PET-OMat-S (machine-learned potential) gives SrY₂CoO₅ (strontium yttrium cobalt oxide) (#71) (+1.2% (001) biaxial strain) a strain-induced change in total energy of 2.677 meV per atom and a ⟨σ_∥⟩ (tension positive) of 2.682 GPa.

PET-OMAD-S (machine-learned potential) gives Heusler LiNi₂Sn (+1% (110) biaxial strain) a strain-induced change in total energy of 1.561 meV per atom and a ⟨σ_∥⟩ (tension positive) of 1.895 GPa.

PBE+D4 predicts that NaLi₂Bi₃S₆ (sodium lithium bismuth sulfide) (#12) ((010) in-plane biaxial strain of +3%, no out-of-plane cell relaxation) has a strain-induced change in total energy of 12.09 meV per atom and a ⟨σ_∥⟩ (tension positive) of 2.707 GPa.

DFT-PBE gives a two-dimensional structure of CdZnCl₄ (cadmium zinc chloride) (in-plane ε_xx = ε_yy = +3%) a strain-induced change in total energy of 8.183 meV per atom and an average in-plane stress (tensile positive) of 1.187 N/m.